{"compound": "MgHfN2", "space_group": "R-3m", "method": "r2SCAN", "elastic shear modulus [GPa]": 144, "tensile modulus [GPa]": 347}
{"compound": "AgAlSeS", "space_group": "I2_12_12_1", "method": "r2SCAN", "elastic shear modulus [GPa]": 18, "tensile modulus [GPa]": 49}
{"compound": "Ga4GeSb2Te", "space_group": "I-42m", "system": "temperature: 600, carriers: electrons, doping: 19", "method": "AMSET, without screening, in r²SCAN with spin-orbit coupling", "Seebeck coefficient calculated with AMSET at 600 K and an electron concentration of 10¹⁹ cm⁻³ [μV/K]": -223}
{"compound": "Na4Sr2TiAs4", "space_group": "Cc", "method": "MPB, on r²SCAN with the gap of HSE06", "shortest wavelength with anomalous dispersion in a waveguide [nm]": 1042}
{"compound": "Sr2NiNbO6", "space_group": "I4/m", "method": "r2SCAN", "spectral width of the hyperbolic region [eV]": 0.00, "C*": 8, "CIE 1976 lightness (L*)": 47, "CIE a*": -2, "color coordinate b*": -8, "lowest plasma energy ħω_p over all polarisations [eV]": 1.72}
{"compound": "CaSn4Te5", "space_group": "R-3m", "system": "temperature: 900, bands: hse06, carriers: electrons, doping: 19", "method": "AMSET without the carriers' screening of phonons (r²SCAN's bands fitted to HSE06's, with spin-orbit coupling)", "AMSET electron drift mobility at T = 900 K [cm2/V·s]": 25, "μe (AMSET, 900 K, second-best axis) [cm2/V·s]": 36, "relative contribution of polar optical phonons to electron scattering in the pure crystal at 900 K [%]": 94, "1/τ_POP (electrons, pure crystal, 900 K) [per ps]": 169.6, "AMSET-calculated mobility at 900 K for an electron concentration of 10¹⁹ cm⁻³ [cm2/V·s]": 23, "electron conductivity σn at 900 K (10¹⁹ electrons/cm³, AMSET) [S/cm]": 40}
{"compound": "Ga2GeSe (211)", "space_group": "I-42d", "method": "r²SCAN+rVV10", "surface energy per unit area [J m⁻²]": 0.81}
{"compound": "Lu3In5O12", "space_group": "Ia-3d", "method": "r2SCAN", "ΔHf [eV atom⁻¹]": -2.45}
{"compound": "Pt5B2", "space_group": "C2/c", "method": "r2SCAN", "spectral width of the hyperbolic region [eV]": 0.00, "C*": 8, "CIE 1976 lightness (L*)": 77, "CIE a*": 0.00, "color coordinate b*": 8, "lowest plasma energy ħω_p over all polarisations [eV]": 4.81}
{"compound": "Gd5Te7", "space_group": "P-1", "method": "r2SCAN", "theoretical density [g/cm3]": 6.63, "energy above the convex hull of competing phases [meV per atom]": 1, "cohesion energy [eV atom⁻¹]": 4.65, "DOS at the Fermi level [per eV per atom]": 0.32}
{"compound": "PtAlGe", "space_group": "F-43m", "method": "the Boltzmann equation for a metal (on r²SCAN's electron-phonon coupling, with PBEsol's spin-orbit correction)", "electron λ_mfp(300 K) [nm]": 9.1, "intrinsic (phonon-limited) resistivity ρ at 300 K [μΩ cm]": 13.91, "300 K resistivity of 8-nm-wide square nanowires from r2SCAN, corrected for spin-orbit interaction where applicable [μΩ cm]": 24.9, "Drude relaxation time at 300 K (r2SCAN, with any spin-orbit correction) [fs]": 8.8, "ratio of worst-direction to best-direction resistivity in r2SCAN, after any SOC correction": 1.00, "phonon-limited resistivity at 300 K along the most conductive direction (r2SCAN, with any spin-orbit correction) [μΩ cm]": 13.91}
{"compound": "NaLa3Te4", "space_group": "I4/mmm", "method": "r²SCAN+rVV10", "elastic shear modulus [GPa]": 26, "tensile modulus [GPa]": 66}
{"compound": "Mn3FeS6", "space_group": "R-3", "method": "Boltzmann equation in r²SCAN", "remark": "without scattering by electrons or spins; metallic, and in good metals electrons carry most of the heat; the lattice part leaves out scattering by electrons, so may be too high", "r2SCAN Boltzmann-transport lattice thermal conductivity anisotropy (highest/lowest direction) at 300 K": 1.45, "lattice thermal conductivity along the least conductive direction at 300 K (BTE, r2SCAN) [W m⁻¹ K⁻¹]": 1.63, "r2SCAN direction-averaged lattice thermal conductivity κL at 300 K [W m⁻¹ K⁻¹]": 2.12}
{"compound": "ScSbS3", "space_group": "Pnma", "method": "r²SCAN+rVV10 with the gap of HSE06, with independent particles", "maximum refractive index over all polarization directions at a wavelength of 1550 nm": 2.97}
{"compound": "Heusler ScPd2Al", "space_group": "Fm-3m", "method": "r2SCAN", "r2SCAN electron-phonon resistivity at 300 K in the lowest-resistivity direction [μΩ cm]": 19.55}
{"compound": "YNiRh2Si2", "space_group": "Imma", "method": "r2SCAN", "computed band gap [eV]": 0.00}
{"compound": "ordered CsTe0.5Se1.5", "space_group": "P2_1/c", "method": "AMSET without the carriers' screening of phonons (r²SCAN's bands fitted to HSE06's, with spin-orbit coupling)", "AMSET hole drift mobility at T = 600 K [cm2/V·s]": 0.0, "AMSET-calculated p-type power factor maximized over carrier concentration at 600 K [μW/(cm K²)]": 0.5, "Seebeck coefficient calculated with AMSET at 600 K and a hole concentration of 10¹⁹ cm⁻³ [μV/K]": 479, "figure of merit zT at 600 K and optimal hole doping, using an assumed value of κl": 0.03, "hole drift mobility along the second-best axis at T = 600 K from AMSET [cm2/V·s]": 0.0, "1/τ_POP (holes, pure crystal, 600 K) [per ps]": 912.0}
{"compound": "alpha-Ti", "space_group": "P63/mmc", "system": "(10-12) surface", "method": "r2SCAN", "E_vac − EF [eV]": 3.50, "observed": "Ti (P63/mmc): work function = 4.1 eV (photoelectric)"}
{"compound": "Ca5Al2Bi6", "space_group": "Pbam", "method": "r²SCAN+rVV10, from the Fermi surface", "direction-averaged plasma frequency [eV]": 1.77}
{"compound": "TiTa3B4", "space_group": "Cm", "method": "r2SCAN", "net magnetization [μ_B/atom]": 0.00}
{"compound": "monazite-type calcium selenate", "space_group": "P2_1/c", "method": "r2SCAN", "elastic shear modulus [GPa]": 34, "tensile modulus [GPa]": 87}
{"compound": "PrSi (praseodymium monosilicide)", "space_group": "Pnma", "method": "r2SCAN", "intermediate principal plasma energy normalized to the largest": 0.59, "solar-weighted absorptance of a planar surface [%]": 53, "daylight transmittance at a film thickness of 10 nm [%]": 27, "Q_LSP (−ε′/ε″) at 633 nm": 0.00, "633 nm reflectivity [%]": 44, "polarization contrast in reflectance at 633 nm [points]": 2}
{"compound": "Dy4MgS7 (31-1)", "space_group": "Cm", "method": "r²SCAN+rVV10", "surface energy per unit area [J m⁻²]": 0.83}
{"compound": "RaTa2O6", "space_group": "Cmcm", "method": "r2SCAN", "aa component of the lattice thermal conductivity tensor at 300 K (BTE with r2SCAN force constants) [W m⁻¹ K⁻¹]": 4.78, "b-axis lattice thermal conductivity at 300 K from the Boltzmann transport equation with r2SCAN [W m⁻¹ K⁻¹]": 1.21, "κL,c(300 K) from DFT (r2SCAN) + phonon BTE [W m⁻¹ K⁻¹]": 1.24, "cutoff MFP giving half of the total lattice thermal conductivity at 300 K by the BTE with the r2SCAN meta-GGA [nm]": 3.2, "Tr(κL)/3 of the isotopically pure material at 300 K (BTE, r2SCAN functional) [W m⁻¹ K⁻¹]": 2.41, "r2SCAN BTE 4ph share of heat-carrying phonon scattering at T = 300 K [%]": 9.1}
{"compound": "La2MnPd9", "space_group": "P4/mmm", "method": "r2SCAN", "spin-spiral stabilization energy relative to the most stable collinear configuration [meV per magnetic atom]": 0.0, "spin-spiral twist rate q [° per nm]": 0, "angular deviation δθ from collinearity for the nearest twisted spin pair in the magnetic spiral [degrees]": 0.00}
{"compound": "calcite-type aluminum orthoborate", "system": "temperature: 300", "method": "Boltzmann equation in PET-MAD, on a structure that the potential relaxed and DFT didn't", "off-diagonal fraction κOD/κL at 300 K (phonon Boltzmann transport, MLFF) [%]": 1.26, "four-phonon scattering fraction for heat-carrying phonons at 300 K (BTE, MLIP) [%]": 3.5, "phonon mean free path at which the normalized cumulative κL reaches 0.5 (BTE with an MLFF, T = 300 K) [nm]": 36.4, "lattice contribution to the a-axis thermal conductivity at 300 K (MLFF + BTE) [W m⁻¹ K⁻¹]": 41.03, "lattice contribution to the thermal conductivity along b at 300 K (Boltzmann transport, ML interatomic potential) [W m⁻¹ K⁻¹]": 41.03, "κL along c at 300 K (MLIP-BTE) [W m⁻¹ K⁻¹]": 39.70}
{"compound": "NaGaGe2O6 clinopyroxene", "method": "r2SCAN", "elastic shear modulus [GPa]": 53, "tensile modulus [GPa]": 135}
{"compound": "CdInPSe", "space_group": "R3m", "method": "r2SCAN", "maximum directional lattice thermal conductivity at 300 K from the Boltzmann transport equation with r2SCAN [W m⁻¹ K⁻¹]": 10.99, "lattice thermal conductivity enhancement on isotopic purification at 300 K (r2SCAN) [%]": 1.66}
{"compound": "stannite-type copper zinc germanium sulfide", "method": "AMSET without the carriers' screening of phonons (r²SCAN's bands fitted to HSE06's, with spin-orbit coupling)", "relative contribution of polar optical phonons to electron scattering in the pure crystal at 600 K [%]": 92, "AMSET n-type PF_best/PF_worst at 600 K and the optimal doping for the best axis": 1.6, "n-type PF_max at 600 K (AMSET, best axis) [μW/(cm K²)]": 11.9, "electron conductivity σn at 600 K (10¹⁹ electrons/cm³, AMSET) [S/cm]": 132, "AMSET-calculated mobility at 600 K for an electron concentration of 10¹⁹ cm⁻³ [cm2/V·s]": 82}
{"compound": "Mg2CdS3", "space_group": "Fdd2", "method": "r2SCAN", "static dielectric constant": 7.1}
{"compound": "sinoite (disilicon dinitride oxide)", "method": "r2SCAN", "orientationally averaged coefficient of linear thermal expansion αL at 300 K from fully quasiharmonic r²SCAN calculations [ppm/°C]": 1.1, "degree of cancellation of the positive thermal expansivity contribution by negative-γ phonon modes at T = 300 K (r2SCAN meta-GGA) [%]": 35, "observed": "linear thermal expansion coefficient = 4.3 10⁻⁶/K (ceramic, 298 to 1273 K)"}
{"compound": "BaAuSb", "space_group": "P63/mmc", "method": "r2SCAN", "ΔHf [eV atom⁻¹]": -1.08}